[r2SCAN+rVV10] orthorhombic K4Se8Sn3 (Ccce): V/N = 31 Å³/atom
[r2SCAN] monoclinic Cu3Dy2Ga (Cm): formation energy per atom = -0.4 eV/atom
[r2SCAN] monoclinic C4Nb3Ta2 (C2/m), ruthenium dissolved at low concentration: dissolution energy of ruthenium = 1.39 eV, ΔH_sol(Ru) at saturation = 1.63 eV, volume change per Ru solute atom = -1.9 Å^3
[r2SCAN] Hf3InN (Cmcm): shear modulus = 84 GPa, Young's modulus E = 212 GPa
[r2SCAN] orthorhombic BaS2Zn (Pnma), (101) surface: ionization potential (IP) = 4.7 eV
[r2SCAN] τ-manganese aluminum: formation energy per atom = -0.3 eV/atom; vs measured: MnAl (phase not stated): formation enthalpy = -43.4 kJ/mol
[r2SCAN with the RPA's correction] hexagonal platinum monogermanide (P63/mmc): RPA-corrected average energy of a set of vacancies = 0.83 eV
[r2SCAN] orthorhombic Ca2O4Zr (Pbam), (111) surface, atoms: as cut: ionisation potential from a semi-local functional = 5.89 eV, electron affinity (semilocal DFT) = 1.51 eV